DFT results

compound, case, method, remark, result
N(CH3)3 adsorbed on Pt(111), -, rev-vdW-DF2, this method missed its lab check, "adsorption energy (negative if bound) -1.42 eV; formation energy (against CH4(g), NH3(g) and H2(g)) 1.21 eV"
tBuCOOH adsorbed on amorphous SiO2 with 4.1 Si-CH3 per nm², "coverage 0.69 per nm², intact", r²SCAN+rVV10, "not checked against measurements; one small patch, and a learned potential made the glass; at best metastable, as a reacted form is lower in r2SCAN+rVV10", adsorption energy (negative if bound) -0.60 eV
"adsorption system of CO on hydroxylated Al2O3(0001) (α phase), 15.3 bridging OH nm^-2", "coverage 0.73 per nm², intact", RPA+rSE@PBEsol//r²SCAN+rVV10, "not checked against measurements; probably bound too strongly, as single excitations are large", adsorption energy (negative if bound) -0.20 eV
HfCl4 adsorbate on a bare β-Ga2O3(010) slab, "coverage 0.73 per nm², intact", rev-vdW-DF2//r²SCAN+rVV10, "not checked against measurements; the surface is metastable, as it has a lower form; at best metastable, as a reacted form is lower in r2SCAN+rVV10; a bond of the surface opens", adsorption energy (negative if bound) -3.36 eV
C2H4 adsorbed on W(110), -, optB88-vdW//rev-vdW-DF2, the same calculation in rev-vdW-DF2 missed its lab check, adsorption energy (negative if bound) -1.70 eV; formation energy (against CH4(g) and H2(g)) 0.61 eV
adsorbed cyclo-C(CH2CH3)CH2CH2CH2CH2CH on the (110) surface of molybdenum, -, r²SCAN+rVV10//rev-vdW-DF2, the same calculation in rev-vdW-DF2 missed its lab check, adsorption energy (negative if bound) -1.86 eV; formation energy (against CH4(g) and H2(g)) 5.33 eV
SiH3Br adsorbed on the Si-terminated Mo5Si3(110) surface, -, r²SCAN+rVV10//rev-vdW-DF2, the same calculation in rev-vdW-DF2 missed its lab check, "adsorption energy (negative if bound) -1.48 eV; formation energy (against SiH4(g), HBr(g) and H2(g)) -2.25 eV"
"GaMe3 adsorbed on Si(100)-(2×1), with one H on each dimer atom", "coverage 0.85 per nm², intact", CCSD(T)-corrected RPA+rSE//r²SCAN+rVV10, "not checked against measurements; at best metastable, as a reacted form is lower in r2SCAN+rVV10", adsorption energy (negative if bound) -0.45 eV
H2 adsorbed on Ru(0001) precovered with 1.3 dmpd per nm², "1.59 nm² cell, dmpd: 2,4-dimethylpentadienyl", rev-vdW-DF2, this method missed its lab check on clean surfaces, adsorption energy (negative if bound) -0.54 eV
"XeF2(ads) on a-HfO2, OH site density 6.7 /nm²", "coverage 0.84 per nm², intact", HSE06-D3//r²SCAN+rVV10, "not checked against measurements; one small patch, and a learned potential made the glass; at best metastable, as a reacted form is lower in r2SCAN+rVV10", adsorption energy (negative if bound) -0.65 eV
AlCl3/β-Si3N4(10-10) with 4.5 NH2 and 4.5 NH per nm², "coverage 0.76 per nm², intact", RPA@PBEsol//r²SCAN+rVV10, "not checked against measurements; counts from the monomer, though the vapour can be largely dimers", adsorption energy (negative if bound) -2.43 eV
AlH2Cl* on γ-TiAl(110) with Al termination, -, rev-vdW-DF2, this method missed its lab check; a bond is so stretched that an adsorbate may be little more than its pieces, "adsorption energy (negative if bound) -2.11 eV; formation energy (against Al(s), HCl(g) and H2(g)) -2.29 eV"
HCl on GaN(0001) carrying F at a 3:4 ratio to the top Ga atoms, "coverage 0.95 per nm², intact", HSE06-D3//r²SCAN+rVV10, "not checked against measurements; the slab has an unscreened polarization field; at best metastable, as a reacted form is lower in r2SCAN+rVV10", adsorption energy (negative if bound) -0.21 eV
SiH2I2 on TiN(111) covered by a full layer of O at the positions the next N atoms would take, "coverage 1.08 per nm², intact", vdW-DF2, not checked against measurements; an idealized termination, adsorption energy (negative if bound) -0.46 eV
"trisilylamine adsorbed on fluorinated wurtzite ZnO(10-10), with 11.9 F per nm²", "coverage 0.75 per nm², intact", r²SCAN+rVV10, "not checked against measurements; the surface is metastable, as it has a lower form; a bond of the surface opens", adsorption energy (negative if bound) -0.97 eV
freestanding MoS2 monolayer with adsorbed HF, "coverage 0.72 per nm², intact", HSE06-D3//r²SCAN+rVV10, not checked against measurements, adsorption energy (negative if bound) -0.16 eV
AlH2(hfac)(ads) on Rh(111), hfac: hexafluoroacetylacetonate, r²SCAN+rVV10//rev-vdW-DF2, "the same calculation in rev-vdW-DF2 missed its lab check; some starts fell apart, so it may be short-lived; the slab's lower magnetic state isn't used", "adsorption energy (negative if bound) -3.94 eV; formation energy (against Al(s), H2O(g), CH4(g), HF(g) and H2(g)) 5.65 eV"
SiMe2(NMe2)2 adsorbed on bare anatase TiO2(101), "coverage 0.86 per nm², intact", HSE06-D3//r²SCAN+rVV10, not checked against measurements, adsorption energy (negative if bound) -1.68 eV
"SiCl4 on SH/H-terminated Ge(100)-(2×1), one of each per dimer, with the SH groups all on one side of the dimer row", "coverage 0.78 per nm², intact", HSE06-D3//r²SCAN+rVV10, not checked against measurements, adsorption energy (negative if bound) -0.43 eV
CH3CHCH2 adsorbate on Ni(111), -, r²SCAN+rVV10//rev-vdW-DF2, the same calculation in rev-vdW-DF2 missed its lab check, adsorption energy (negative if bound) -1.31 eV; formation energy (against CH4(g) and H2(g)) 1.86 eV
"BF3 adsorbed on Si0.5Ge0.5(100)-(2×1), with one Cl on each dimer atom", "coverage 0.82 per nm², intact", r²SCAN+rVV10, not checked against measurements; one random arrangement of the alloy, adsorption energy (negative if bound) -0.21 eV
AlH(CH3)2 adsorbate on the Al/Ni-terminated NiAl(110) facet, -, r²SCAN+rVV10//rev-vdW-DF2, the same calculation in rev-vdW-DF2 missed its lab check, "adsorption energy (negative if bound) -2.09 eV; formation energy (against Al(s), CH4(g) and H2(g)) -0.13 eV"
SiBr2I2 adsorbed on the Si-terminated NbSi2(10-12) surface, -, RPBE//rev-vdW-DF2, the same calculation in rev-vdW-DF2 missed its lab check, "adsorption energy (negative if bound) 0.33 eV; formation energy (against HBr(g), SiH4(g), HI(g) and H2(g)) -2.14 eV"
SiH2Br2 adsorbed on the clean Cu(111) surface, "coverage 1.14 per nm², intact", r²SCAN+rVV10, "this method missed its lab check; at best metastable, as a reacted form is lower in r2SCAN+rVV10", adsorption energy (negative if bound) -0.94 eV